Computed values

Crystal, System, Method, Wiberg bond index (WBI) for Mn–O(carboxyl), Smallest WBI between Mn and a coordinated water molecule, Mn–H₂O Wiberg bond order (highest value)
[Mn(C3H2O4)(H2O)4]⁺ in aqueous solution, "octahedral, quintet, ligand bound by 2 carboxyl O; ligand, in any protonation state: malonate", ωB97M-V/SMD//B3LYP-D4 with no outer waters, 0.53, 0.16, 0.27